Simulation summary

At the HSE06 level, the neutral indium vacancy in InSr3O [Pmma, No. 51] (30-atom cell) shows a density of states within about 0.4 eV of the Fermi level of 0.455 states/eV per atom.

According to r2SCAN, P substituting for C (site 2 of 2) in Hf5Ga2C3 [C2/m] (1 in 9) has a density of states within about 0.4 eV of the Fermi level of 0.259 states/eV per atom.